Computed values

r2SCAN gives SnSi₆C in Cm, No. 8 an average nearest-neighbor distance for silicon atoms of 2.146 Å.